Within HSE06 on r2SCAN geometries, Ni on Si's site at the 90° Shockley partial in Si (Fd-3m) (Burgers vector 1/6⟨112⟩, line along ⟨110⟩, glide plane (111), core structure: glide set, with the single-period reconstruction, one defect per 15.4 Å of line) (remark: not checked against measurements) is found to have a most stable charge state at the dislocation core with the Fermi level at mid-gap of 0.00 e, a stable q (bulk site, E_F − E_V = E_g/2) of -1 e, a (0/-1) transition level above the bulk valence band maximum for the defect at the dislocation core of 0.72 eV, a charge transition level ε(+1/0) in the bulk, relative to the VBM of 0.12 eV, a charge transition level ε(0/-1) in the bulk, relative to the VBM of 0.57 eV and a charge transition level ε(-1/-2) in the bulk, relative to the VBM of 1.09 eV.

Within rev-vdW-DF2, the reaction Ni(CH2CHCH2)(Cp)* → Ni(Cp)* + CH2CHCH2* on Al/Ni-terminated NiAl(110) precovered with 12.8 Al per nm² (surface cell area 0.94 nm²) (remark: this method missed its lab check on clean surfaces' barriers; the barrier may be far too high, as the path may not begin at the reactant's lowest pose; the surface itself rearranges; it binds differently on the clean surface; the clean surface's value is doubtful) is found to have a transition-state energy relative to that on the clean surface, both referenced to the gas phase of -1.01 eV.

Within r²SCAN, a Ga atom (with a share of the trapped electrons; neighbours O at 1.82, 1.86 and 1.91 Å; nearest metal Ga at 2.43 Å; 1.27 Å from the defect) at an O vacancy (charge 0; the missing O was bonded to 1 In and 2 Ga; nearest metals Ga at 1.3 Å, Ga at 1.8 Å, In at 2.4 Å, Ga at 3.3 Å and Ga at 3.6 Å) in non-crystalline In-Ga oxide of metal composition In:Ga = 1:5 (remark: not checked against measurements; a learned potential made the glass; with the core hole its sign may differ) is found to have an initial-state gallium 1s core-electron binding energy minus its mean value in the film without defects of -0.55 eV and an initial-state chemical shift of the Ga 1s XPS binding energy from the same atom's defect-free value of -0.06 eV.

A Ga atom (bonded to 5 O; 3.68 Å from the defect) at an O vacancy (charge 0; the missing O was bonded to 2 In and 1 Ga; nearest metals In at 1.5 Å, In at 1.8 Å, Ga at 2.2 Å, In at 3.6 Å and Ga at 3.7 Å) in amorphous In-Ga-Zn oxide (In:Ga:Zn = 3:2:1) was studied in HSE06 on r2SCAN geometries (remark: such values missed their lab check; a learned potential made the glass; the structure isn't a minimum in HSE06), where its C_Q(⁷¹Ga) equals 18.3 MHz.

A Si atom (bonded to 4 Si at 2.36 to 2.37 Å; 2.9 Å from the defect's centre; 2.0 Å into the Si from the interface) at interstitial H (charge -1; 1.9 Å into the Si from the interface) in a stack of epitaxial Si on Si0.75Ge0.25(001) strained to the substrate lattice was studied in HSE (remark: one small model of the interface), where its IAO partial charge on Si in the ground state equals 0.01 e.

Within rev-vdW-DF2, the band of the antisymmetric deformation of CH3 bonded to N (12 modes per cell) at the reacting site after the step N-H* + Hf(NMe2)4 → N-Hf(NMe2)3* + HNMe2 on amorphous Si3N4 surface terminated with 4.3 NH2 and 4.3 NH groups per nm² (cell area 1.2 nm²) (remark: such values missed their lab check in r2SCAN+rVV10; one small patch, and a learned potential made the glass; the product may have lower forms) is found to have an intensity-weighted average harmonic wavenumber of 1429 cm^-1.

Within harmonic transition-state theory on rev-vdW-DF2, the reaction SiH3CH3* → CH3* + SiH3* on Ni/Si-terminated NiSi(111) precovered with 1.9 (Cp) per nm² (1.54 nm² cell) (remark: this method missed its lab check on clean surfaces' barriers; only an estimate, as no saddle converged) is found to have a log10 of the site-normalized backward rate constant in s⁻¹ at unit coverages, 300 °C of -7.4 and a decadic logarithm of the reactive sticking coefficient at 300 °C in the absence of blocking by the layer of -9.5.

the gas-phase dissociative ionization e⁻ + Ti(OMe)4(NHMe2) → Ti(OMe)4 + HNMe2⁺ + 2 e⁻ was studied in r2SCAN-D4//ωB97X-D3(BJ) (remark: not checked against measurements), where its thermodynamic energy threshold E_thr at 0 K equals 8.54 eV.

An O atom (bonded to 2 Ga and 1 Zn; 3.15 Å from the defect) at interstitial H (charge +1; as a hydroxyl; nearest metals Ga at 2.3 Å, In at 2.5 Å, Zn at 2.5 Å, In at 2.8 Å and In at 3.4 Å) in amorphous InGaZnO4 was studied in r²SCAN (remark: not checked against measurements; a learned potential made the glass; includes a lasting rearrangement of the glass; without the cell's charged background, about 0.2 eV higher per unit of positive charge; with the core hole its sign may differ), where its initial-state oxygen 1s core-electron binding energy minus its mean value in the film without defects equals 0.40 eV and its initial-state chemical shift of the O 1s XPS binding energy from the same atom's defect-free value equals -0.11 eV.

[Hf(C6H5O3)(OH)(H2O)4]²⁺(aq) (pentagonal bipyramidal, singlet, ligand bound by 1 carbonyl O and 1 phenolic O; ligand, in any protonation state: maltolate) was studied in ωB97M-V/SMD//B3LYP-D4 with no outer waters, where its HOMO eigenvalue equals -8.937 eV, its LUMO level (possibly a diffuse orbital) equals 0.120 eV, its solvation energy from a continuum solvent model equals -832.1 kJ mol⁻¹ and its electric dipole moment μ (centre-of-mass origin) equals 13.35 D.

Within HSE06 on r2SCAN geometries, AlP:Cd (F-43m, N_Cd = 7.6×10²⁰ cm⁻³, 3.12% of Al sites) (neutral dopants arranged periodically, fixed undoped r2SCAN cell, without spin-orbit interaction) (remark: not checked against measurements) is found to have a shift of the lowest VBM sublevel (doped − undoped) of -0.376 eV, a weight of the lowest split VBM level in the spectral function of 21 %, a shift caused by doping in the second lowest of the levels split from the top of the valence band of 0.186 eV and a second-lowest-sublevel spectral weight of the split valence band edge E_v of 77 %.

Within transition-state theory on PBEsol with r2SCAN+rVV10's prefactor, a single Al adatom at an Ag-substituted B-type step of Al(111), with every second edge atom replaced by Ag (remark: the same calculation in r2SCAN+rVV10 missed its lab check on barriers; the adatom is metastable, as it's lower once it enters or rearranges the surface; the added element's arrangement is assumed) is found to have an edge-diffusion jump rate per path along the base of the step at 25 °C of 730000 s⁻¹, an edge-diffusion jump rate per path along the base of the step at 100 °C of 1.6e+07 s⁻¹, an edge-diffusion jump rate per path along the base of the step at 250 °C of 5.6e+08 s⁻¹ and an edge-diffusion jump rate per path along the base of the step at 400 °C of 4e+09 s⁻¹.

A C atom (in a molecule with no bond to the surface; bonded to 3 H and N; one of 4 alike) of intact adsorbed SiMe2(NMe2)2 on hydroxyl-terminated α-Al2O3(0001) at a bridging OH coverage of 15.3 nm⁻² (θ = 0.73 nm⁻²) was studied in HSE06 ΔSCF on r2SCAN+rVV10 geometries (remark: not checked against measurements), where its C 1s photoemission peak shift on the binding-energy scale, taking C coordinated to 3 H and one N in vapor-phase SiMe2(NMe2)2 as zero equals -0.78 eV.

Within a mean-field microkinetic model on r2SCAN+rVV10//rev-vdW-DF2 (worse than guessing on published processes), thermal atomic layer deposition of Ni on Ni(111) using Ni(CH2CHCH2)2, O2 and NH3, pulsed in that order (doses: 10 Pa for 2 s then 100 Pa for 10 s then 100 Pa for 10 s, with 5 s purges) (remark: this model missed its lab check; the model has no sink for the precursor's carbon, so any that stays limits growth; no sign that the precursor is stable; saturation is unsure, as dense layers rebuild the surface) is found to have an upper temperature limit of the ALD window (scanned from 50 to 400 °C) of 325 °C.

Sn diffusion along the Rh(111)/O-terminated α-quartz SiO2(0001) coincidence interface (13:4 supercell match, relative rotation 13.9°, with the strain (-1.5% and -1.5%) applied to SiO2) was studied in r²SCAN (remark: this method missed its lab check; an idealized interface; metastable, as the host can rebuild around the defect; may depend on the cell's width), where its E_m(Sn_i) along [-101], interstitial or interstitialcy equals 3.05 eV and its E_m(Sn_i) along [1-21], interstitial or interstitialcy equals 3.05 eV.

the reaction IrCp(CO)2* → Ir(cyclo[CCHCHCHCH])(CO)2* + H* on Ir(211) precovered with 5.5 H per nm² (surface cell area 1.82 nm²) was studied in RPBE//rev-vdW-DF2, where its E_TS relative to the gas-phase reactant equals -0.51 eV and its transition-state energy relative to that on the clean surface, both referenced to the gas phase equals 1.51 eV.

Within HSE, Va_O–Sc_Hf in baddeleyite-type hafnia (charge 0, spin 1/2, on the O site with 3 Hf at a mean 2.08 Å, about C1 symmetry, nucleus: Hf with 6 O at 2.04 to 2.22 Å, 3.43 Å from the atom with the most spin) is found to have a ∫(ρ↑ − ρ↓) dV over the atom's Voronoi cell of 0.210 electrons, a spin-up minus spin-down s occupation in the atom's PAW sphere of 0.003 electrons, a PAW-sphere p spin population of the atom of 0.006 electrons and a N_d↑ − N_d↓ in the atom's PAW sphere of 0.094 electrons.

Within PW6B95-D3(BJ)//ωB97X-D3(BJ), the product complex for the gas-phase ligand-exchange reaction InF3 + SiH(CH3)3 → InHF2 + SiF(CH3)3 (singlet state) (remark: not checked against measurements) is found to have an enthalpy relative to the separated reactants at 298 K of -205.6 kJ mol⁻¹.

gaseous YMe2(OH) (name: hydroxodimethylyttrium) was studied in binary-encounter-Bethe (BEB) theory on G0W0 levels//ωB97X-D3(BJ) (remark: not checked against measurements), where its total electron-impact ionization cross section Q_ion(70 eV) equals 14.5 Å², its total electron-impact ionization cross section Q_ion(100 eV) equals 14.0 Å², its total electron-impact ionization cross section Q_ion(200 eV) equals 10.9 Å², its total electron-impact ionization cross section Q_ion(500 eV) equals 6.38 Å² and its total electron-impact ionization cross section Q_ion(1000 eV) equals 3.86 Å².

A surface Zn atom (bonded to 2 S, and to O of the adsorbate; 0.4 Å below the adsorbate-free surface's top heavy atom; one of 2 alike) beside reacted O3 (split into 3 × O (on S and Zn)) on bare zinc-blende ZnS(110) (θ = 0.82 nm⁻²) was studied in r2SCAN ΔSCF on r2SCAN+rVV10 geometries (remark: its lab check passed, but had no case like this; other products may be lower), where its ΔBE(Zn 2p3/2) vs. the substrate peak equals 0.05 eV, its initial-state part of BE(Zn 2p3/2) − BE(substrate Zn 2p3/2) equals -0.52 eV and its Zn 2p3/2 core-level shift from the substrate line (final-state part only) equals 0.57 eV.

Within RPBE//rev-vdW-DF2, Al(CH3)3 adsorbed on Mo(321) precovered with 5.4 I per nm² (1.11 nm² cell) (remark: the same calculation in rev-vdW-DF2 missed its lab check on clean surfaces; the layer rearranges into a higher form than its reference, and a lower one may exist; an adsorbed state may be short-lived) is found to have an adsorbate binding energy (negative = attractive) of 1.36 eV and a change in adsorption energy relative to the clean surface (positive = weaker binding) of 2.65 eV.

polar orthorhombic (Pca21) HfO2 with Ba on 6.25% of the cation sites and Ta on 12.5% of the cation sites (stress-free, one quasi-random Hf26Ta4Ba2O64 cell, uniform polarization reversal through the tetragonal structure) was studied in r2SCAN+rVV10 (remark: not checked against measurements; the tetragonal structure is no minimum here, so the path may pass by others), where its switching barrier E_b equals 55.1 meV per formula unit, its energy of the polarization-reversed state with respect to the starting state, for a fixed dopant arrangement equals -16.7 meV per formula unit and its c-axis spontaneous polarization, half the polarization change on switching equals 53.5 μC/cm².

Within r2SCAN on HSE06 geometries, the Se_O defect in β-gallium(III) oxide (charge +3, spin 1/2, on the O site with 3 Ga at a mean 1.91 Å, about C1 symmetry, nucleus: O with 1 Se at 1.78 Å and 2 Ga at 1.96 to 2.21 Å, 1.78 Å from the atom with the most spin) (remark: this charge is never the stable one) is found to have a nuclear quadrupole coupling constant of ¹⁷O of -9.65 MHz and a ∫(ρ↑ − ρ↓) dV over the atom's Voronoi cell of 0.081 electrons.

Ti_In–N_O in bixbyite indium(III) oxide (Ia-3, no. 206) (charge +1, spin 1/2, on the In site with 6 O at a mean 2.19 Å, about C1 symmetry, nucleus: Ti with 5 O at 1.90 to 2.19 Å and 1 N at 2.02 Å, part of the defect, 2.02 Å from the atom with the most spin) was studied in PBEsol on HSE06 geometries (remark: not checked against measurements; this charge is never the stable one), where its e²qQ/h of ⁴⁷Ti equals -22.9 MHz.

Within RPBE//rev-vdW-DF2, the reaction Ru(Me-amd)2(CO)2* → Ru(CH3NC(CH3)NCH2)(Me-amd)(CO)2* + H* on Ru(0001) precovered with 5.0 CH3 per nm² (1.59 nm² cell, Me-amd: N,N'-dimethylacetamidinate) (remark: the reactant is unbound in this method, so this means little) is found to have a reaction barrier measured from the adsorbed reactant of 0.54 eV.

Within r²SCAN, a Zn atom (bonded to 4 O; 3.99 Å from the defect) (the lower in shift of 2 such) at interstitial H (charge -1; as H on metal; nearest metals Ga at 1.6 Å, In at 2.2 Å, Zn at 2.6 Å, Zn at 2.7 Å and Ga at 3.6 Å) in amorphous In-Ga-Zn-O (In:Ga:Zn = 1:1:2) (remark: not checked against measurements; a learned potential made the glass; usually not the lowest form at this charge; includes a lasting rearrangement of the glass; without the cell's charged background, about 0.2 eV higher per unit of positive charge; with the core hole its sign may differ) is found to have an initial-state zinc 1s core-electron binding energy minus its mean value in the film without defects of -0.22 eV and an initial-state chemical shift of the Zn 1s XPS binding energy from the same atom's defect-free value of 0.22 eV.

The reaction Si-O + NH3 → Si-NH2 + H-O of one molecule with one Si-O bond in amorphous Y2Si2O7 (at one 1.61 Å bond picked for a low transition state, with the attacked Si bonded to 4 O, and the leaving O to 1 Si and 2 Y at angles of 88° and 141° to the bond) was studied in r2SCAN+rVV10 (remark: a learned potential made the glass), where its computed band gap at Γ of the host cell before the molecule is added equals 4.72 eV and its computed zone-centre energy gap of the cell before the neighbouring molecule reacts equals 4.78 eV.

Within rev-vdW-DF2, the MoCl4 + SiCl3 → MoCl3 + SiCl4 reaction with all species adsorbed on Si-terminated Mo5Si3(110) (remark: this method puts whole depositions too far uphill; a bond is so stretched that an adsorbate may be little more than its pieces) is found to have a reaction energy with each species adsorbed separately of 0.26 eV.

Within LAK on r2SCAN geometries, ZnTe:N (F-43m, N_N = 5.6×10²⁰ cm⁻³, 3.12% of Te sites) (periodic doping, neutral charge state, lattice vectors held at pristine r2SCAN+rVV10 values, SOC off) (remark: not checked against measurements) is found to have an E_V − E_F of 0.139 eV and a height of the conduction-band minimum (CBM) above the Fermi energy of 1.765 eV.

A Ga atom (neighbours O at 1.85, 1.91 and 1.93 Å; H at 1.57 Å; nearest metal Ga at 3.00 Å; 1.57 Å from the defect) at an O vacancy holding one H (charge +1; as H on metal; the missing O was bonded to 1 In and 2 Ga; nearest metals Ga at 1.9 Å, In at 2.3 Å, Ga at 2.8 Å, In at 3.5 Å and In at 3.6 Å) in non-crystalline In-Ga oxide of metal composition In:Ga = 1:1 was studied in HSE06 on r2SCAN geometries (remark: such values missed their lab check; a learned potential made the glass), where its C_Q(⁷¹Ga) equals -28.3 MHz and its quadrupolar asymmetry parameter η_Q equals 0.24.

the gas-phase protolysis MoCl5 + CH3C(O)OH → Mo(CH3C(O)O)Cl4 + HCl was studied in ωB97X-D3(BJ), where its length of the first reactant's molybdenum–chlorine bond undergoing reaction equals 2.28 Å, its BO_Mayer(Mo–Cl) of the reacting bond in reactant 1 equals 1.13, its Mo Hirshfeld charge (first reactant) equals 0.65 e, its H–O interatomic distance for the bond undergoing reaction in the second reactant equals 0.97 Å and its second-reactant Mayer bond order for the H–O bond that undergoes reaction equals 0.95.

Zn/Zr co-substituted wurtzite AlN with cation-site fractions of 8.33% Zn and 8.33% Zr ((0001) layer, +2% biaxial strain, one quasi-random Al40Zn4Zr4N48 structure, lowest polarization-inversion path found with no constraint on the path, 48 formula units) was studied in r2SCAN+rVV10, where its V_TS per cation equals 22.32 Å3, its c/a at the transition state equals 1.532 and its computed band gap (at the transition state) equals 2.52 eV.